Calculated properties

rev-vdW-DF2 gives the band of the antisymmetric C-H stretch of CH3 bonded to O (4 modes per cell) at the reacting site after the step O-Hf(OMe)3* + H2S → O-Hf(OMe)2(SH)* + MeOH (earlier: Hf(OMe)4 monomer binds at O-H and loses OMe as MeOH) on α-cristobalite SiO2(101) with 4.9 single silanols per nm² (1.6 nm² cell) (remark: not checked against measurements; the product may have lower forms) an absolute IR intensity A per cell (E-field perpendicular to the surface) of 27 km/mol.